Calculated properties

Q: What does DFT-LDA give for bismuth tantalate (BiTaO4) (Cmc21) (remark: doubtful: it includes the strain energy of another functional's geometry)?
A: The E_f is -2.7 eV/atom.

Q: What does GGA-PBEsol give for Ru3PtNiAl5 (P4mm)?
A: The V/N is 13 A^3/atom.

Q: What does GGA-PBEsol give for Ti2MoGe2Si4 (C222) (+1.5% biaxial strain in the (100) plane)?
A: The computed energy gap is 0.0 eV.

Q: What does rev-vdW-DF2 give for Ti6Ga2C (P4/mmm) (remark: doubtful: it includes the strain energy of another functional's geometry)?
A: The E_f is -0.5 eV/atom.

Q: What does HSE give for Nb3Co8Zn (P3m1)?
A: The density of electronic states g(E) within roughly 0.4 eV on either side of the Fermi level is 0.429 states/eV per atom, the electron spin polarization in an energy window around E_F is -10.38 % and the largest single-site spin moment (m_max) is 2.174 Bohr magnetons.

Q: What does HISS+SOC give for Sc2AuTl (P4/mmm)?
A: The V/N is 21 A^3/atom.

Q: What does LDA (VWN) give for V3B4 (Immm) (6 GPa)?
A: The density of electronic states g(E) within roughly 0.2 eV on either side of the Fermi level is 0.405 states/eV per atom.

Q: What does SCAN+rVV10 give for SrRuSn3 (I4mm) (on the lattice of SrNiSn3)?
A: The computed energy gap is 0.0 eV.

Task: estimate the DFT-LDA result for bismuth antimonate (BiSbO4) (Cmmm).
Answer: computed minimum direct band gap 1.598 eV

Q: What does AM05 give for ordered Ge0.5Si2.5N4 (F-43m)?
A: The computed energy gap is 3.4 eV.

Q: What does GGA-PBEsol give for ScInSn (Cmcm)?
A: The V/N is 23 A^3/atom.

Task: estimate the HSE result for CaH2F4 (Fddd).
Answer: incompressibility 58 GPa

Q: What does HSE give for magnesium orthogermanate (Mg2GeO4) (Cmc21) (keeping the Mg2SiO4 lattice)?
A: The computed energy gap is 6.2 eV.
When Mg2GeO4 (spinel, Fd-3m) is measured, the optical gap is 5.1 eV (film, spectroscopic ellipsometry).

Q: What does GGA-PBEsol give for Ni4Co2AuIn3 (Pm) (biaxially strained by -0.75% in the (001) plane)?
A: The V/N is 15 A^3/atom.

Q: What does r2SCAN+SOC give for PrPtPdAl (P63mc)?
A: The net magnetic moment μ is 0.6 μ_B/atom.

Q: What does GGA-PBEsol give for AgCu (P4/mmm) (+2% uniaxial deformation along [100], cell otherwise fixed)?
A: The density of electronic states g(E) within roughly 0.2 eV on either side of the Fermi level is 0.289 states/eV per atom and the E(ε) − E(0) is 2.276 meV/atom.